Calculated properties

Ge$_3$C (P3m1, no. 156) was studied in GFN1-xTB (tight binding), where its bulk modulus equals 95 GPa.